Simulation summary

Compound  Space group  Case  Theory  Remark  Result
ScIn(BO3)2  R-3  Si on B's site  r2SCAN with HSE06 band edges  -  (+/−) level relative to the valence band maximum 4.62 eV; (+/−) level's depth below the conduction band minimum 1.35 eV
SnY₂Te₄  C2/m  (401̄) slab, outermost layer half a plane of Sn, subsurface Te  r2SCAN+rVV10  -  shift of the outer Sn atoms toward the vacuum, relative to the slab midplane -0.27 Å
ordered W₀.₅Mo₀.₅Se₂  P6̄m2  point defect Se_Mo  r2SCAN+rVV10 with HSE06 band edges  further charges may be stable  ZPL energy for electron capture by the 0 charge state 0.79 eV; structural relaxation energy after a defect of charge 0 captures an electron 0.05 eV; luminescence peak if a centre of charge 0 captures an electron radiatively 0.74 eV; emission FWHM at 300 K for electron capture in charge state 0 0.12 eV
Cd₃SeS₂  Fdd2  point defect Seᵢ  r2SCAN+rVV10 with HSE06 band edges  -  (2+/+) level relative to the valence band maximum 0.40 eV; (2+/+) level's depth below the conduction band minimum 1.50 eV; (+/0) level relative to the valence band maximum 0.53 eV; (+/0) level's depth below the conduction band minimum 1.37 eV
CuBi₂SbO₆  P2₁/c  point defect Nd_Bi, in the growth that favours it most  r2SCAN with HSE06 band edges  further charges may be stable  defect formation energy ΔHD,q (q = 0, EF = EV) -0.01 eV
(Hf₀.₂₅Zr₀.₇₅)₂CuSb₃  P4̄m2  random mixed crystal  r2SCAN meta-GGA  -  ΔHf -0.5 eV atom⁻¹
BaCr₂P₄O₁₄  P1̄  (010) slab, outermost layer half a plane of Ba, subsurface O  r2SCAN+U  -  site-projected magnetic moment of the outermost Cr atoms 2.35 μB
ordered ZnSe₀.₅S₀.₅  P4̄m2  point defect V_Se  r2SCAN with HSE06 band edges  further charges may be stable  (2+/0) level relative to the valence band maximum 1.37 eV; (2+/0) level's depth below the conduction band minimum 1.39 eV; (0/2−) level relative to the valence band maximum 2.35 eV; (0/2−) level's depth below the conduction band minimum 0.41 eV